First-principles data

CHGNet 0.3.0 (machine-learned potential) run on trigonal Ga₂InN₃ in P3̄m1 finished: volume = 10.8 Å³ per atom
PBE run on rhombohedral GaAl₆As₆P in R3m finished: hole mass (harmonic mean over directions) = 0.215 m_e